{"formula": "A15 W3Si", "sg": "Pm-3n", "xc": "HSE06", "E_form [eV/atom]": -0.04}
{"formula": "tetragonal Zr2Ti3WC6", "sg": "P4/mmm", "xc": "PET-MAD-S 1.6 (machine-learned potential)", "E_form [eV/atom]": -0.81}
{"formula": "trigonal BeZn3SSe3", "sg": "P3m1", "xc": "PBEsol+D3(BJ)", "remark": "doubtful: it includes the strain energy of another functional's geometry", "E_form [eV/atom]": -0.67}
{"formula": "cubic Ca3Cd", "sg": "Pm-3m", "xc": "HSE06", "E_form [eV/atom]": -0.10}
{"formula": "trigonal Cd2Mn2SeTe3", "sg": "P3m1", "xc": "r2SCAN", "remark": "not the ground state", "E_form [eV/atom]": -0.62}
{"formula": "trigonal V2Os", "sg": "P-3m1", "xc": "PET-OMat-S (machine-learned potential)", "E_form [eV/atom]": -0.37}
{"formula": "trigonal CdHgZn4S6", "sg": "P3m1", "xc": "HSE06", "E_form [eV/atom]": -0.79}
{"formula": "triclinic ZnIn2S2Se2", "sg": "P1", "xc": "optB86b-vdW", "remark": "doubtful: it includes the strain energy of another functional's geometry", "E_form [eV/atom]": -0.65}
{"formula": "Rb2AgBi", "sg": "Cmcm", "xc": "LDA", "remark": "doubtful: it includes the strain energy of another functional's geometry", "E_form [eV/atom]": -0.29}
{"formula": "orthorhombic Ru2PtAl3", "sg": "Cmmm", "xc": "mBEEF", "remark": "doubtful: it includes the strain energy of another functional's geometry", "E_form [eV/atom]": -1.07}
{"formula": "tetragonal SrMgS2", "sg": "P4/mmm", "xc": "PBEsol", "E_form [eV/atom]": -1.67}
{"formula": "tetragonal Mg2Sc2Au2AgZn", "sg": "P-4m2", "xc": "r2SCAN+SOC", "E_form [eV/atom]": -0.58}
{"formula": "CaAgAl6", "sg": "P4/mmm", "xc": "PET-OMat-S (machine-learned potential)", "E_form [eV/atom]": -0.13}
{"formula": "tetragonal YAu2Al2", "sg": "I4/mmm", "xc": "HSE06", "E_form [eV/atom]": -0.76}
{"formula": "triclinic AlPS3Se", "sg": "P1", "xc": "PBEsol", "E_form [eV/atom]": -0.53}
{"formula": "tetragonal VAu", "sg": "P4/nmm", "xc": "r2SCAN+rVV10", "remark": "doubtful: it includes the strain energy of another functional's geometry", "E_form [eV/atom]": -0.06}
{"formula": "TiMn3Au8", "sg": "Immm", "xc": "PBEsol", "remark": "doubtful: it relaxed to a cell whose proportions differ from the given one's by over 8%", "E_form [eV/atom]": -0.16}
{"formula": "Mg2ScZn6", "sg": "P6/mmm", "xc": "BEEF-vdW", "E_form [eV/atom]": -0.18}
{"formula": "rhombohedral AuInO2", "sg": "R-3m", "xc": "r2SCAN", "E_form [eV/atom]": -1.17}
{"formula": "hexagonal PtAl6Ge2", "sg": "P-62m", "xc": "OFR2", "E_form [eV/atom]": -0.25}
{"formula": "rhombohedral Nb3MoO6", "sg": "R3", "xc": "r2SCAN+D3(BJ)", "E_form [eV/atom]": -2.25}
{"formula": "trigonal Pb2TeCl2", "sg": "P-3m1", "xc": "r2SCAN", "E_form [eV/atom]": -0.99}
{"formula": "orthorhombic Sr2ZnO3", "sg": "Immm", "xc": "vdW-DF-cx", "E_form [eV/atom]": -2.41}
{"formula": "CoNiHg2", "sg": "P4/mmm", "xc": "PET-OMat-S (machine-learned potential)", "remark": "not the ground state", "E_form [eV/atom]": 0.38}
{"formula": "monoclinic HfSc2Cu3Al6", "sg": "C2/m", "xc": "PET-MAD-S 1.6 (machine-learned potential)", "E_form [eV/atom]": -0.37}
{"formula": "tetragonal CaAg2Se4", "sg": "I41/a", "xc": "r2SCAN+SOC", "E_form [eV/atom]": -0.60}
{"formula": "trigonal MgZn2Te3", "sg": "P3m1", "xc": "GAM", "E_form [eV/atom]": -0.36}
{"formula": "rhombohedral CsBrF6", "sg": "R-3m", "xc": "rMS-RPBEl", "E_form [eV/atom]": -1.37}
{"formula": "monoclinic Ir2Cu2Ni", "sg": "C2/m", "xc": "HSE06", "E_form [eV/atom]": 0.07}
{"formula": "monoclinic WMo2STe5", "sg": "Cm", "xc": "rVV10", "E_form [eV/atom]": -0.23}
{"formula": "triclinic Ir4BiSb3P4", "sg": "P1", "xc": "HSE06", "E_form [eV/atom]": -0.68}
{"formula": "monoclinic SrCaS4", "sg": "P2/c", "xc": "PBEsol", "E_form [eV/atom]": -1.41}